When ordered Zr0.75Ti0.25N in R-3m is calculated with PBEsol, the magnetic moment per atom is 0.00 μ_B/atom.
When rock salt ScS in Fm-3m is calculated with r2SCAN, the magnetic moment per atom is 0.00 μ_B/atom.
When La4Al3O10 in I4/mmm is calculated with PBEsol, the magnetic moment per atom is 0.00 μ_B/atom.
When La2MgNiO6 in R-3 is calculated with r2SCAN+U+rVV10, the magnetic moment per atom is 0.00 μ_B/atom.